| compound | space group | case | functional | remark | result |
|---|---|---|---|---|---|
| splitting of a free WHCl3 molecule into neutral WCl3 and H fragments | - | - | B2GP-PLYP-D3(BJ)//ωB97X-D3(BJ) | not checked against measurements | dissociation energy at 0 K 2.80 eV |
| low-density non-crystalline InGaZnO4 (mass density 5.24 g/cm³) | - | Zn atom (with a share of the trapped electrons; neighbours O at 1.95 and 2.18 Å; H at 1.97 Å; nearest metal In at 2.61 Å; 1.47 Å from the defect) at an O vacancy holding one H (charge -1; as H on metal; the missing O was bonded to 1 In, 1 Ga and 1 Zn; nearest metals Zn at 1.5 Å, Ga at 1.9 Å, In at 2.2 Å, Zn at 2.7 Å and In at 3.1 Å) | DFT (r2SCAN) | a learned potential made the glass; metals trap two of the electrons, and in HSE06 such forms are almost never as stable as charge +1 | s-electron gain inside the atomic sphere vs. the same atom with no defect 0.10 |
| methylated amorphous SiO2 (a model of SiOCH), with 2.8 Si-CH3 and 1.4 OH per nm² | - | MoCl5 adsorbed, 1.45 nm² cell | transition-state theory on optB88-vdW//r2SCAN+rVV10 | not checked against measurements; one patch of a glass that a learned potential made; the slab may have a lower form | E_a(molecular desorption, 250 °C) in the Arrhenius rate law 0.75 eV; log10 k_des (k_des in s⁻¹) for desorption of the intact molecule at 150 °C 8.6; log10 k_des (k_des in s⁻¹) for desorption of the intact molecule at 250 °C 10.3; log10 k_des (k_des in s⁻¹) for desorption of the intact molecule at 350 °C 11.4; log10 k_des (k_des in s⁻¹) for desorption of the intact molecule at 450 °C 12.2 |
| the aqueous cleavage of the B-O bond of B(OH)2-OSi(OH)3 (a cluster model of borosilicate glass) by HF with HCl | - | 3 further explicit waters, etchant at 1 mol/L, its parts already together, associative path | ωB97M-V/SMD//B3LYP-D4 | this method missed its lab check | free energy of activation ΔG_act (25 °C, max. rise from reactants or any prior minimum) 35.6 kJ/mol; log₁₀(k_TST/s⁻¹) per bond (25 °C, [preassociated etchant] = 1 M) 6.6 |
| Ag adatom on free-standing single-layer hexagonal BN with a four-atom vacancy (one N plus its three nearest neighbours) whose 6 rim atoms are singly H-terminated | - | activated state for permeation through the membrane | r2SCAN+rVV10 | - | vertical distance from the sheet midplane 0.00 Å; net Bader charge of Ag 0.05 e; μ_Ag (Hirshfeld) 0.51 μ_B; net spin moment 1 μ_B; closest Ag–H distance 2.16 Å; closest Ag–N distance 2.50 Å |
| model native oxide of Cu: Cu2O(100), bridging OH coverage 5.6 per nm² | - | reaction O-H* + Ru(PhEt)(Et-chd) → O-Ru(Et-chd)(PhEt·H)* (Ru(PhEt)(Et-chd) = (1-ethyl-1,4-cyclohexadiene)(ethylbenzene)ruthenium), 1.43 nm² periodic slab model | HSE06-D3(BJ)//r2SCAN+rVV10 | r2SCAN+rVV10 missed its lab check on barriers; a lower path may exist | TS energy relative to separated reactants 0.65 eV |
| gas-phase NH2⁺ formation via e⁻ + SiF2(NH2)2 → SiF2(NH2) + NH2⁺ + 2e⁻ | - | - | ωB97M-V//ωB97X-D3(BJ) | not checked against measurements | thermochemical onset at 0 K 16.21 eV |
| 4H-SiC | - | oxygen-boron pair (O(i)–B(C)), 4H polytype, charge +2, spin 1/2, on the quasi-cubic site of C, about Cs symmetry, nucleus: Si with 4 C at 1.85 to 1.89 Å, 4.46 Å from the atom with the most spin, mean of 2 alike | r2SCAN on HSE06 geometries | - | ∫(ρ↑ − ρ↓) dV over the atom's Voronoi cell 0.010 electrons |
| tetragonal Hf0.5Zr0.5O2:Ge (P42/nmc, Ge at 6.25% of cations) | - | polar-phase (111) in-plane lattice, ε_∥ = +1%, this phase in its lowest-energy epitaxial orientation, single quasirandom Hf15Zr15Ge2O64 supercell | DFT (PBEsol) | the same calculation in r2SCAN+rVV10 missed its lab check; the tetragonal cell is distorted, and is tetragonal only on average | ⟨ε^S⟩, static relative permittivity 36.5; out-of-plane static permittivity at fixed strain, fourfold axis about 55° from the film normal 35.7; lowest principal low-frequency permittivity at constant strain, electronic plus ionic 20.4; intermediate principal value of the clamped static dielectric tensor 42.3; highest principal static relative permittivity at constant strain 46.7 |
| MoIr3 | P63/mmc, hexagonal | relaxed using the r2SCAN functional | DFT (PBEsol) | - | v_F (Fermi-surface average) 5.56 ×10⁵ m/s |
| Ce-doped antipolar orthorhombic Pbca ZrO2 with 6.25% of the cation sites occupied by Ce | - | polar-phase (111) in-plane lattice, ε_∥ = -3%, this phase in its lowest-energy epitaxial orientation, single quasirandom Zr30Ce2O64 supercell | r2SCAN+rVV10 | - | ECN of Ce 6.7; average first-shell bond length of Ce 2.240 Å; ECN of Zr 6.8; average first-shell bond length of Zr 2.130 Å; ECN of O 3.4; average first-shell bond length of O 2.133 Å |
| 2H-WS2 (P63/mmc) containing 2.3×10²¹ cm⁻³ substitutional Br_S defects (6.25% of S sites) | - | ordered uncharged dopants in a bulk layered crystal, r2SCAN+rVV10-optimized lattice of the undoped material, spin-orbit effects ignored | HSE06 on r2SCAN+rVV10 geometries | this method missed its lab check | rigid-band electron optical effective mass of the undoped host at equal carrier density 0.595 m_e; unscreened intraband plasma energy ħω_p of the dopant-free host with the Fermi level rigidly shifted to the same electron density 2.31 eV |
| TiSi2 | Fddd | B trapped at a vacancy of Si | RPBE on rescaled r2SCAN geometries | not checked against measurements | log₁₀ c_v for 50% B trapping at 100 °C (c_v in vacancies per host atom) -17.0; log₁₀ c_v for 50% B trapping at 400 °C (c_v in vacancies per host atom) -9.8; log₁₀ c_v for 50% B trapping at 800 °C (c_v in vacancies per host atom) -6.4 |
| Si32P4O74 supercell representing PSG with Si/P = 8 | - | one NO molecule, most stable location in one simulation box, center-to-nearest-atom distance in undisturbed glass: 3.29 Å, shortest O···O contact: 3.08 Å | r2SCAN+rVV10 | not checked against measurements; the glass is a bond-switching model; the search can miss sites where the gas takes an electron or reacts | ΔE_sol (free gas → dissolved state, negative if exothermic) -0.34 eV; zero-point energy correction to the solution energy 0.02 eV |
| α-Al2O3 | R-3c | C on Al's site next to Ca on Al's site, charge -2, C1 symmetry, local vibrational mode: the highest of 2, mainly a stretch of O-C | RPBE at r2SCAN's lattice | its lab check passed, but had no case like this | harmonic frequency 1253 cm⁻¹ |
| gaseous (CH3)2CHNHCH(CH2)CH3 | - | - | ωB97M-V//ωB97X-D3(BJ) | not checked against measurements | adiabatic ionisation energy to the rearranged cation 4.25 eV |
| gaseous GeMe(SiH3) | - | name: methyl(silyl)germanium | ωB97X-D3(BJ) | - | energy of zero-point vibrations 1.634 eV |
| sinoite (Si2ON2) | - | substitutional arsenic on the oxygen site (As(O)), chemical potentials referenced to the elemental phases | rev-vdW-DF2 with HSE06 band edges | not converged with the cell's size; not checked against measurements | ΔH_f (E_F = E_VBM + E_g/2) 6.87 eV; most stable charge state with the Fermi level at midgap -1 e |
| the aqueous cleavage of the Si-O bond of Si(CH3)2(OH)-OSi(OH)3 (a cluster model of a low-k organosilicate) by water | - | 3 further explicit waters, in pure water, an alternative to the lowest path found, associative path | r2SCAN-D4/SMD//B3LYP-D4 | this method missed its lab check | free energy of activation ΔG_act (25 °C, max. rise from reactants or any prior minimum) 123.9 kJ/mol |
| h-BN | - | vacant nitrogen site (Va(N)), at the measured lattice, charge -1, atom: B with 2 N at 1.57 Å and 2 B at 2.03 to 2.06 Å, 1.1 Å from the defect | HSE06 ΔSCF on r2SCAN geometries | such values missed their lab check, which had only other elements | binding-energy shift of the B 1s photoemission peak from its position in the defect-free material -1.89 eV |
| In-Ga-Zn oxide (amorphous, 3:1:1 metal atomic ratio) | - | O atom (bonded to 3 In and 1 Zn; 3.89 Å from the defect) at interstitial H (charge -1; as a hydroxyl; nearest metals In at 2.7 Å, In at 2.8 Å, In at 2.9 Å, In at 3.0 Å and Zn at 3.1 Å) | DFT (r2SCAN) | such values missed their lab check; a learned potential made the glass; metals trap two of the electrons, and in HSE06 such forms are almost never as stable as charge +1; includes a lasting rearrangement of the glass | nuclear quadrupole coupling constant C_Q of ¹⁷O 2.51 MHz; electric field gradient asymmetry parameter 0.72 |
| bare Ru(0001) surface | - | reaction Hf(NMe2)4 → C8H23HfN4* + H* (by C-H scission; Hf(NMe2)4 = tetrakis(dimethylamido)hafnium) at a full inhibitor layer of (dimethylamino)trimethylsilane (bound by SiMe3(NMe2) → SiC5H14N* + ½ H2; 1.9 per nm²), less one molecule per cell,, 1.57 nm² periodic slab model | optB88-vdW//r2SCAN+rVV10 | not checked against measurements; the inhibitors move aside, over an unknown barrier | ΔE_rxn (separated reactants → adsorbed products) -2.81 eV |
| Ge_Ni defect 0.3 Å beneath the Ni/Si-terminated (111) surface of NiSi | - | indexed with b < a < c | BEEF-vdW on rescaled rev-vdW-DF2 geometries | the same calculation in rev-vdW-DF2 missed its lab check on pure metals | energy to replace one nickel atom with germanium, using solid germanium and ferromagnetic solid nickel as reservoirs 1.06 eV; E_seg (vs. equivalent site 4.0 Å deep, negative when this site is preferred) -1.86 eV |
| freestanding HfO2 membrane with (100) faces and 6 cation layers, derived from the monoclinic P21/c polymorph | - | H2O uptake: 2 per 27 Å² per face | PBEsol on r2SCAN+rVV10 geometries | the same calculation in r2SCAN+rVV10 missed its lab check | surface energy (mean of both faces, relative to the crystal and free H2O at 0 K) -0.23 J m-2; E_ads per H2O on the clean slab (negative if exothermic) -1.734 eV |